Simulation summary

At the DFT (PBEsol) level, the calcium hafnium lead oxide CaHfPb₂O₆ in F4̄3m, cubic shows an onset energy of strong light absorption (abs. coeff. 10/μm) of 3.536 eV, a reflectance at 589 nm of 19.85 %, an optical constant n at 589 nm of 2.607, a 589 nm extinction coefficient of 0.000, an optical constant n at 193 nm of 2.016 and a 193 nm extinction coefficient of 1.441. According to DFT (r2SCAN), CaMgAg₃AuIn₂ in R3m, rhombohedral (R3m ordered phase, 17% dissimilar pairs) (remark: doubtful: it includes the strain energy of another functional's geometry) has a ΔE relative to the Cm configuration of -10.59 meV/atom. At the hybrid DFT (HSE06) level, Ca2AgCuAs2 in P-6m2 (remark: doubtful: it includes the strain energy of another functional's geometry) shows a formation enthalpy of -0.87 eV atom⁻¹. At the LDA (VWN) level, InMn2Rh3 in P4/mmm (+0.8% uniaxial strain along [001]) shows a magnetic moment of 1.37 μB per atom. At the SevenNet-0 (machine-learned potential) level, Ni5SnSb in P4/mmm shows a minimum optical phonon frequency ω_min at the Γ point (imaginary modes negative) of 86.84 cm^-1. According to hybrid DFT (HSE06), intermetallic Sc₃Ru₂Ga in P4/mmm, tetragonal ((001) plane strained biaxially by +2%) has a DOS near EF (about ±0.2 eV) of 0.355 states/eV per atom, a strain energy of 10.25 meV/atom and a direction-averaged in-plane stress σip (positive for tension) of 4.645 GPa. At the PET-OMat-S (machine-learned potential) level, intermetallic WNb₅Al₂ in P4̄m2, tetragonal shows a Hill-averaged shear modulus GH of 56.66 GPa, an E_Hill of 152.0 GPa, a c11 of 252.3 GPa, a c12 of 113.4 GPa, a c13 of 118.6 GPa and a c33 of 231.9 GPa. According to DFT (PBEsol), Ag3Bi2 in C2/m (on the lattice of Ag3In2) has a DOS near EF (about ±0.2 eV) of 0.380 states/eV per atom. According to DFT (r2SCAN), intermetallic Y₂W in I4/mmm, tetragonal has a crystallographic density Dx of 7.535 g/cc, an average nearest-neighbour interatomic distance of 3.009 Å, a lattice parameter a of 3.401 Å, a c lattice constant of 13.78 Å and an avg. NN distance at the Y site (14 neighbors) of 3.594 Å. At the PET-OMat-S (machine-learned potential) level, CrVCo4Al2 in R-3m shows a bulk modulus B0 of 193 GPa. At the optPBE-vdW level, the francium rubidium tantalum telluride FrRb₂TaTe₄ in I4̄2m, tetragonal (ordered I222 structure) (remark: doubtful: it includes the strain energy of another functional's geometry) shows a ΔE relative to the I4̄2m configuration of -0.020 meV/atom. At the BEEF-vdW level, intermetallic Mo₅Cu₂ in C2/m, monoclinic (remark: doubtful: it includes the strain energy of another functional's geometry) shows a formation enthalpy of 0.32 eV atom⁻¹. At the WC level, the vanadium manganese gallium carbide V₃MnGa₂C₂ in P3̄m1, trigonal (P3̄m1 ordered phase, 17% dissimilar pairs) (remark: doubtful: it includes the strain energy of another functional's geometry) shows a ΔE relative to the P3m1 configuration of 0.131 meV/atom. At the DFT (PBEsol) level, HgZn₄S₃Se₂ in Imm2, orthorhombic (remark: without LO-TO splitting) shows an ω_max(Γ) of 307 cm^-1. According to DFT (r2SCAN), the zirconium tantalum silicide Zr₃TaSi₂ in P3̄m1, trigonal has a formation enthalpy of -0.52 eV atom⁻¹. According to rev-vdW-DF2, Ga6Te2Se3S in P3m1 has a minimum optical phonon frequency ω_min at the Γ point (imaginary modes negative) of 13.42 cm^-1.